Compound  Symmetry  Theory  Remark  Formation energy [eV/atom]
Ta₂PtGe₂  C2/m  DFT-PBEsol  -  -0.32
MgLaAu₄Zn₂  R-3m  r²SCAN+SOC  doubtful: it includes the strain energy of another functional's geometry  -0.56
CaSc2O4  Cmcm  SevenNet-0 (machine-learned potential)  -  -3.42
LiMgPdSn-type TiFeCoSn  -  SOGGA  doubtful: it includes the strain energy of another functional's geometry  -0.39
Ba₄ZnAg₃Pb₄  Imm2  DFT-PBEsol  -  -0.38
Cd₄MgZn₃S₂Te₆  Cm  PET-OMat-S (machine-learned potential)  -  -0.54
Ti₄FeNi  P4/mmm  DFT-HSE06  doubtful: it includes the strain energy of another functional's geometry  -0.09
LaSeO₃F  P-1  DFT-HSE06  -  -2.47